Simulation summary

crystal & space group & system & functional & result \\
\hline
SnO & Pmn2$_{1}$ & two-dimensional structure, 4 monolayers & PBE+D3(BJ) & cleaving energy 0.41 J/m2 \\
BiSbSe$_{2}$Te & R3m & neutral antimony antisite on the tellurium site, 35-site supercell, all Δμ = 0 relative to the elemental phases & PBE+D3(BJ) & E$_{form}$ 1.05 eV \\